AlGa2Sb3 (I-4m2) | r2SCAN + spin-orbit coupling (remark: The undoped crystal's own electrons and holes change the coefficient by 10 μV/K or more up to 10¹⁹ per cm³ at 900 K, and the second set's often at heavier doping and lower temperature too. Those values hang on the gap, and on giving electrons and holes the same relaxation time. r2SCAN usually makes a gap too narrow. HSE06 gives these bands a gap of 0.96 eV) | undoped electrical conductivity over relaxation time along the a axis at 600 K: 0.0086 ×10¹⁸ per Ω m s | undoped electrical conductivity over relaxation time along the a axis at 900 K: 0.16 ×10¹⁸ per Ω m s | ratio of c-axis electrical conductivity to relaxation time at 600 K without doping: 0.0070 ×10¹⁸ per Ω m s | ratio of c-axis electrical conductivity to relaxation time at 900 K without doping: 0.13 ×10¹⁸ per Ω m s
Cr2GaC (chromium gallium carbide) (P63/mmc) | r2SCAN | 1D u_rms(Cr) at 298 K: 0.061 angstrom | 1D u_rms(Ga) at 298 K: 0.084 angstrom | 1D u_rms(C) at 298 K: 0.066 angstrom
NaYGeO4 (Pnma) | r2SCAN | rms displacement of Na along the a axis at 298 K: 0.118 angstrom | r.m.s. amplitude of vibration of sodium parallel to the b axis at 298 K: 0.107 angstrom | u_rms of Na along c at 298 K: 0.101 angstrom | rms displacement of Y along the a axis at 298 K: 0.067 angstrom | r.m.s. amplitude of vibration of yttrium parallel to the b axis at 298 K: 0.070 angstrom | u_rms of Y along c at 298 K: 0.072 angstrom
Al2(SeO3)3 (P63/m) | r2SCAN | 1D u_rms(Al) at 298 K: 0.088 angstrom | 1D u_rms(Se) at 298 K: 0.082 angstrom | 1D u_rms(O) at 298 K: 0.103 angstrom
Ga4B6O15 (R3) | r2SCAN | static εr: 6
SrMg12 (I4/mmm) | r2SCAN | temperature coefficient of resistivity at 300 K: 0.37 % per K | ρ(77 K): 1.9 micro-ohm cm | 300 K resistivity of a 8 nm line along the most conductive of the three axes: 21 micro-ohm cm | current-weighted MFP at 300 K: 15 nm | Drude scattering time τ at 300 K: 19 fs | κe (Wiedemann–Franz, 300 K): 57 W/(m·K)
Ru2Ba6ON6 (R-3) | PBEsol+U | highest LO frequency of the IR-active modes: 752 1/cm
ZnAl4As4Se (R3m) | r2SCAN | refractive index n⊥ for polarisation normal to c: 2.801 | refractive index nc (E ∥ c): 2.817
ScCrS3 (R-3), at 600 K | r2SCAN | frequency ω at which the normalized cumulative κL of 100 nm grains reaches 50%: 90 1/cm | frequency ω at which the normalized cumulative κL of 100 nm grains reaches 90%: 218 1/cm
Cu2F5 (C2/c) | r2SCAN and HSE06 | highest LO frequency of the IR-active modes: 633 1/cm
brannerite-type copper(II) metavanadate (C2/m) | r2SCAN and HSE06 | ε∞: 5.14 | ionic permittivity: 9.00 | refractive index: 2.27 | birefringence magnitude: 0.190 | R (below Eg): 0.150 | αel: 13.7 Å³ per formula unit
luzonite-type Ga3InP4 | r2SCAN | ε∞: 9.54 | ionic permittivity: 2.35 | refractive index: 3.09 | birefringence magnitude: 0.000 | R (below Eg): 0.261 | αel: 30.5 Å³ per formula unit